Simulation summary

crystal & symmetry & system & functional & result \\
\hline
copper mercury aluminum telluride (CuHg2AlTe4) & Pmn2_1 & - & strained cells' levels (r2SCAN, without spin-orbit coupling) & electron deformation potential 6.2 eV \\
S2SeSn3 & Pnma & temperature: 900, bands: hse06, carriers: electrons, doping: 19 & strained cells' levels (r2SCAN, without spin-orbit coupling) & electron deformation potential 1.6 eV \\
aluminum antimonide (AlSb) & - & temperature: 300, bands: hse06, carriers: electrons, doping: 19 & strained cells' levels (r2SCAN, without spin-orbit coupling) & electron deformation potential 2.3 eV \\
delafossite AgAlO2 & R-3m & temperature: 300, carriers: electrons, doping: 19 & r²SCAN & electron deformation potential 7.2 eV; clamped-ion permittivity ε_∞ used for AMSET transport calculations 5.3 \\
sodium gallium telluride (NaGaTe3) & Pnma & temperature: 600, bands: hse06, carriers: electrons, doping: 19 & strained cells' levels (r2SCAN, without spin-orbit coupling) & electron deformation potential 1.7 eV \\
ordered Cd0.5Zn0.5Sb & Pca2_1 & temperature: 600, bands: hse06, carriers: electrons, doping: 19 & strained cells' levels (r2SCAN, without spin-orbit coupling) & electron deformation potential 1.8 eV \\
barium palladium arsenide (Ba4PdAs2) & I-42d & temperature: 600, bands: hse06, carriers: electrons, doping: 19 & strained cells' levels (r2SCAN, without spin-orbit coupling) & electron deformation potential 2.3 eV \\
lead tin sulfide (PbSnS2) & P2_1/c & temperature: 600, bands: hse06, carriers: electrons, doping: 19 & strained cells' levels (r2SCAN, without spin-orbit coupling) & electron deformation potential 1.8 eV \\
AgCuSiTe3 & Cc & temperature: 600, bands: hse06, carriers: electrons, doping: 19 & strained cells' levels (r2SCAN, without spin-orbit coupling) & electron deformation potential 5.8 eV \\
marcasite-type RuTe2 & - & temperature: 300, bands: hse06, carriers: electrons, doping: 19 & strained cells' levels (r2SCAN, without spin-orbit coupling) & electron deformation potential 3.3 eV \\
BMg3N3 & P4/mmm & - & strained cells' levels (r2SCAN, without spin-orbit coupling) & electron deformation potential 4.7 eV \\
ordered Mg0.25Cd0.5Zn0.25As & P2_1 & temperature: 600, bands: hse06, carriers: electrons, doping: 19 & strained cells' levels (r2SCAN, without spin-orbit coupling) & electron deformation potential 2.1 eV \\
Si2Te3 & P1 & temperature: 900, bands: hse06, carriers: electrons, doping: 19 & strained cells' levels (r2SCAN, without spin-orbit coupling) & electron deformation potential 1.1 eV \\
AgAu3O6 & P1 & temperature: 900, bands: hse06, carriers: electrons, doping: 19 & strained cells' levels (r2SCAN, without spin-orbit coupling) & electron deformation potential 3.3 eV \\
Ba2GeP4 & I-42d & temperature: 600, bands: hse06, carriers: electrons, doping: 19 & strained cells' levels (r2SCAN, without spin-orbit coupling) & electron deformation potential 2.7 eV \\
ordered Sn0.75Ge0.25Te & R3m & temperature: 600, bands: hse06, carriers: electrons, doping: 19 & strained cells' levels (r2SCAN, without spin-orbit coupling) & electron deformation potential 2.3 eV \\
Pb2UO2(PO4)2 & P-1 & - & strained cells' levels (r2SCAN, without spin-orbit coupling) & electron deformation potential 1.4 eV \\
Cd2SnGeO6 & R3 & temperature: 300, bands: hse06, carriers: electrons, doping: 19 & strained cells' levels (r2SCAN, without spin-orbit coupling) & electron deformation potential 6.8 eV \\
SSe2 & P2_1/c & temperature: 900, bands: hse06, carriers: electrons, doping: 19 & strained cells' levels (r2SCAN, without spin-orbit coupling) & electron deformation potential 2.6 eV \\
Bi8Co9CuSn2Zr10 & P-4 & temperature: 900, bands: hse06, carriers: electrons, doping: 19 & strained cells' levels (r2SCAN, without spin-orbit coupling) & electron deformation potential 0.6 eV \\
Au2SbAsTe2 & P21/c & temperature: 600, bands: hse06, carriers: electrons, doping: 19 & strained cells' levels (r2SCAN, without spin-orbit coupling) & electron deformation potential 2.2 eV \\
Ga2O4Zn spinel & - & temperature: 300, bands: hse06, carriers: electrons, doping: 19 & strained cells' levels (r2SCAN, without spin-orbit coupling) & electron deformation potential 7.8 eV \\
zinc indium gallium oxide (ZnInGaO4) & Imma & temperature: 300, bands: hse06, carriers: electrons, doping: 19 & strained cells' levels (r2SCAN, without spin-orbit coupling) & electron deformation potential 6.0 eV \\
ordered BeSnAs1.5P0.5 & C2 & - & strained cells' levels (r2SCAN, without spin-orbit coupling) & electron deformation potential 1.3 eV \\